Calculated properties

TlAlH4 in I4/mcm, +4.5% biaxial strain in the (001) plane, other dimensions held; CHGNet 0.3.0 (machine-learned potential); energy difference ΔE with respect to the unstrained lattice 7.537 meV per atom; average of the two in-plane principal stresses (tension taken as positive) 2.247 GPa